{"formula": "GeH₄ adsorbed on the α-cristobalite SiO₂ (101) surface (4.9 single silanols nm⁻²)", "case": "0.61 intact molecules per nm²", "xc": "RPBE-D3//r2SCAN+rVV10", "remark": "the same calculation in r2SCAN+rVV10 missed its lab check", "ΔE_ads (negative means binding) [eV]": -0.19}
{"formula": "monoclinic HfO₂", "case": "B incorporated on the Hf sublattice, charge -1, C1 symmetry, local vibrational mode: the 3rd highest of 3, mostly of atoms other than the defect's B", "xc": "HSE06 at r2SCAN's lattice", "remark": "its lab check passed, but had no case like this", "harm. freq. [cm⁻¹]": 977}
{"formula": "pristine Ru(0001) slab", "case": "band of the C-H stretch of CH2 bonded to C and three Ru (the lower in wavenumber of 2 such; one mode per cell) at the reacting site before the step Et* + H* → C2H6 (earlier: C2H6 dissociates at a bond to H), cell covering 1.0 square nanometres", "xc": "rev-vdW-DF2", "remark": "such values missed their lab check in r2SCAN+rVV10", "harm. freq. [cm⁻¹]": 2243}
{"formula": "clean (110) surface of tungsten", "case": "reaction HfCp(NMe2)3 → C11H22HfN3* + H* (by C-H scission; HfCp(NMe2)3 = (cyclopentadienyl)tris(dimethylamido)hafnium) at a full inhibitor layer of butylamine (bound by BuNH2 → C4H10N* + ½ H2; 6.1 per nm²), 1.48 nm² supercell, gas pressure 10 Pa", "xc": "transition-state theory on rev-vdW-DF2//r2SCAN+rVV10", "remark": "not checked against measurements; from a constrained structure, not a true saddle; the inhibitors move aside, over an unknown barrier; with estimated vibrations", "Arrhenius activation energy for reaction from the adsorbed state (250 °C) [eV]": 8.11, "log10 of the rate constant from the adsorbed state in s⁻¹ at 250 °C": -69.9, "base-10 logarithm of the reactive sticking coefficient, 250 °C": -85.0}
{"formula": "Si0.5Ge0.5(100)-(2×1), with one Cl on each dimer atom, after adsorbing 19.6 O per nm²", "case": "1.23 nm² cell", "xc": "rev-vdW-DF2//r2SCAN+rVV10", "remark": "a rebuilt layer, which a real surface needn't reach; one random arrangement of the alloy; r2SCAN+rVV10 missed its lab check on level shifts", "surface-modification-induced change in vacuum level relative to the electrostatic potential at the slab center [eV]": -0.46}
{"formula": "an O vacancy near the interface of monoclinic HfO2(001) on amorphous SiO2", "case": "6.0 Å into the amorphous SiO2 from interface 1, total charge +1, reaction: Si-H-Si → Si-Si + H on a nearby anion", "xc": "r2SCAN + transition-state theory with a kT/h prefactor", "remark": "one path at one site in one model; not checked against measurements", "decadic logarithm of the forward rate constant in 1/s, corrected for zero-point energy, at 125 °C": -11.7, "decadic logarithm of the forward rate constant in 1/s, corrected for zero-point energy, at 400 °C": -1.4, "log10 of the ZPE-corrected reverse rate constant in s⁻¹ at 125 °C": -1.9, "log10 of the ZPE-corrected reverse rate constant in s⁻¹ at 400 °C": 4.4}
{"formula": "As vacancy close to the interface between Al₂O₃ and the cation-terminated (001) surface of In₀.₅Ga₀.₅As", "case": "interface 2: lower cation-terminated In₀.₅Ga₀.₅As(001) against Al₂O₃, depth in In₀.₅Ga₀.₅As: 7.9 Å, nearest neighbors of site: 2 Ga + 2 In", "xc": "TASK", "remark": "one site in one model; one charge is only metastable; includes a wider rearrangement of the stack; the same calculation in HSE06 missed its lab check", "Et − Ev (-1/-2), In₀.₅Ga₀.₅As [eV]": 1.03}
{"formula": "polar orthorhombic (Pca21) HfO₂ with Al on 6.25% of the cation sites and compensating vacancies on 1.56% of the O sites", "case": "on a (111) polar-phase template at -2% epitaxial strain, in its own energetically favored orientation, one Hf₃₀Al₂O₆₃ quasirandom configuration", "xc": "HSE06 on r2SCAN+rVV10 geometries", "remark": "not checked against measurements; the polar phase is strongly distorted; the best-oriented polar phase is strongly distorted", "ΔE vs. polar Pca21 film [meV per formula unit]": 0.0}